DFT results

Formula & Symmetry & Method & Result \\
\hline
monoclinic Li2CeI8 & C2/m & r²SCAN+rVV10 & mean Bader basin volume (Li) 4.2 Å³; mean Bader basin volume (Ce) 20.4 Å³; mean Bader basin volume (I) 51.9 Å³ \\
Ca$_3$RhSn & Fmmm & r2SCAN & colour CIELAB (L*) 79; colour CIELAB (a*) -2; colour CIELAB (b*) 10; colour CIELAB (C*) 10 \\